Calculated properties

Calculations on W substituting for Nb (5-fold site) in Ba2Nb5O9 (P4/mmm) (1 in 10) with DFT (r2SCAN) (remark: doubtful) yield a density of states within about 0.4 eV of the Fermi level of 0.202 states/eV per atom.

With vdW-DF-cx, we obtain for a Ru atom occupying a Fe lattice site (Ru_{Fe}) in tetragonal Fe2CoNi4 (I4/mmm, tetragonal) (Ru doping level: 25%) a density of states within about 0.4 eV of the Fermi level of 1.402 states/eV per atom, a spin polarisation near the Fermi level of -22.90 %, a net spin moment of the cell of 13.02 μB and a largest spin moment on one atom of 2.417 μB.

With hybrid DFT (HSE06), we obtain for a neutral Ge-on-Si antisite (7-fold site) in Ru3Co4Ge2Si2 (P3m1) (33-atom cell) a density of states within about 0.4 eV of the Fermi level of 0.265 states/eV per atom, a spin polarisation near the Fermi level of 7.06 %, a net spin moment of the cell of 21.74 μB and a largest spin moment on one atom of 2.191 μB.

With optPBE-vdW, we obtain for an Ag atom occupying a Cu lattice site (Ag_{Cu}) in orthorhombic PdCuSn4 (Fmmm, orthorhombic) (1 of 4 replaced) a density of states within about 0.4 eV of the Fermi level of 0.413 states/eV per atom.

Calculations on a neutral W-on-Al antisite defect (W_{Al}) (site 2 of 4) in trigonal WMoPtAl9 (P312, trigonal) (supercell of 36 atoms) with optPBE-vdW yield a density of states within about 0.4 eV of the Fermi level of 0.514 states/eV per atom.

Calculations on rhombohedral Sr2Al3Sn (R-3m, rhombohedral) with MS1 yield a density of states within about 0.4 eV of the Fermi level of 0.403 states/eV per atom.

With BEEF-vdW, we obtain for Hf3TiPt6Ni6 (Fmm2) (remark: doubtful: the average over energy may be far from the value at the Fermi level itself, and can even change the other way) a density of states within about 0.4 eV of the Fermi level of 0.455 states/eV per atom.

With vdW-DF-C09, we obtain for a neutral In vacancy (site 2 of 2) in In3GaSb4 (C2) (24-atom cell) a density of states within about 0.4 eV of the Fermi level of 0.450 states/eV per atom.

With DFT (r2SCAN), we obtain for trigonal Mn2N (P-31m, trigonal) a density of states within about 0.4 eV of the Fermi level of 0.487 states/eV per atom, a spin polarisation near the Fermi level of -1.79 % and a largest spin moment on one atom of 2.507 μB. As measured, Mn2N (ξ-Fe2N type, Pbcn) has an ordered moment of 1.4 μB (for Mn, 230 K, neutron diffraction).

With rVV10, we obtain for a neutral Sb vacancy (site 1 of 3) in Sb3AsTe3 (C2/m) (42-atom cell) a density of states within about 0.4 eV of the Fermi level of 0.268 states/eV per atom.

Calculations on a neutral In vacancy in In2Au4SbBi (I4/mmm) (32-atom cell) with r2SCAN-L yield a density of states within about 0.4 eV of the Fermi level of 0.424 states/eV per atom.

Calculations on the neutral Pd vacancy (V_{Pd}) (11-fold site) in tetragonal YPd5Si (P4/mmm, tetragonal) (supercell of 28 atoms) with DFT (r2SCAN) yield a density of states within about 0.4 eV of the Fermi level of 0.182 states/eV per atom.

Calculations on tetragonal MoPt12In3 (P4/mmm, tetragonal) with SCAN+rVV10 yield a density of states within about 0.4 eV of the Fermi level of 0.566 states/eV per atom.

Calculations on a neutral Ni-on-Cu antisite defect (Ni_{Cu}) (site 2 of 4) in orthorhombic Pt2NiCu9 (Cmmm, orthorhombic) (supercell of 24 atoms) with DFT (PBEsol) yield a density of states within about 0.4 eV of the Fermi level of 0.705 states/eV per atom.

With optB86b-vdW, we obtain for tetragonal TiNi5Si (P4/mmm, tetragonal) a density of states within about 0.4 eV of the Fermi level of 0.409 states/eV per atom.

Calculations on a W atom occupying a Bi lattice site (W_{Bi}) (site 1 of 2) in trigonal InBi4Te7 (P-3m1, trigonal) (W doping level: 8.33%) with optB88-vdW yield a density of states within about 0.4 eV of the Fermi level of 0.201 states/eV per atom.

With DFT (r2SCAN), we obtain for NbAgIn (Cmcm) a density of states within about 0.4 eV of the Fermi level of 0.839 states/eV per atom.

Calculations on a Cd atom occupying an In lattice site (Cd_{In}) in hexagonal Nb4InGaB2 (P-6m2, hexagonal) (1 of 4 replaced) with hybrid DFT (HSE06) yield a density of states within about 0.4 eV of the Fermi level of 0.253 states/eV per atom.

With hybrid DFT (HSE06), we obtain for Ir substituting for Ru in NbRuPt2 (P4/mmm) (1 in 8) a density of states within about 0.4 eV of the Fermi level of 0.448 states/eV per atom.

Calculations on Ta5V5Ge6 (Amm2) with HSE12s yield a density of states within about 0.4 eV of the Fermi level of 0.411 states/eV per atom.

Calculations on cubic NbIr3 (Pm-3m, cubic) with OFR2 yield a density of states within about 0.4 eV of the Fermi level of 0.427 states/eV per atom.

Calculations on tetragonal Y2NiN2 (I4/mmm, tetragonal) with DFT (r2SCAN) yield a density of states within about 0.4 eV of the Fermi level of 0.271 states/eV per atom.

With DFT-LDA, we obtain for rhombohedral SrCa8Pd6 (R-3, rhombohedral) a density of states within about 0.4 eV of the Fermi level of 0.460 states/eV per atom.

Calculations on a Cd atom occupying a Ca lattice site (Cd_{Ca}) in tetragonal CaMg2Au2 (I4/mmm, tetragonal) (1 of 5 replaced) with v2-sregTM yield a density of states within about 0.4 eV of the Fermi level of 0.400 states/eV per atom.